First-principles data

We ran PBEsol on HSE06 geometries on C on O's site next to W on Hf's site in monoclinic HfO2 (P21/c) (charge -2, spin 1, on the O site with 4 Hf at a mean 2.20 Å, about C1 symmetry, nucleus: Hf with 6 O at 2.06 to 2.28 Å and 1 C at 2.17 Å, 3.24 Å from the atom with the most spin) (remark: hardly checked against measurements for such a metal; the isotropic part lacks core polarization) and found that its isotropic ¹⁷⁷Hf hyperfine coupling a is 17.6 MHz and its axial ¹⁷⁷Hf hyperfine coupling b (A∥ = a + 2b) is 0.68 MHz.